First-principles data

| formula | functional | remark | log₁₀ of the forward rate constant kf (s⁻¹) at 200 °C | log₁₀ of the forward rate constant kf (s⁻¹) at 300 °C | log₁₀ of the forward rate constant kf (s⁻¹) at 400 °C | log₁₀(k_−1/s⁻¹), reverse step, per site with θ = 1 for each reacting adsorbate, T = 300 °C |
|---|---|---|---|---|---|---|
| bond scission of adsorbed CH3NHCH2 that gives CH3NHCH* and H* on ruthenium (10-11) | harmonic transition-state theory on r2SCAN+rVV10//rev-vdW-DF2 | the same calculation in rev-vdW-DF2 missed its lab check on barriers | 10.3 | 10.8 | 11.2 | 6.6 |